The complex formed by a Zn vacancy defect and a substitutional Cu impurity at the Zn site in wurtzite OZn (charge -1, spin 1, about Cs symmetry, nucleus: Zn with 4 O at 1.94 to 1.99 Å, 3.21 Å from the atom with the most spin, mean of 2 alike) was studied in r²SCAN on HSE06 geometries (remark: the isotropic part lacks core polarization), where its isotropic ⁶⁷Zn hyperfine coupling a equals -5.79 MHz and its axial ⁶⁷Zn hyperfine coupling b (A∥ = a + 2b) equals -0.66 MHz.